{"formula": "amorphous InGaZnO4 of low density (5.53 g/cm³)", "case": "Zn atom (bonded to 4 O at 1.93 to 2.00 Å), defect-free, quenched sample 7", "xc": "LAK on r²SCAN geometries", "remark": "such values missed their lab check; a learned potential made the glass; the sign means little, as η is near 1", "⁶⁷Zn quadrupolar coupling constant C_Q [MHz]": -17.7}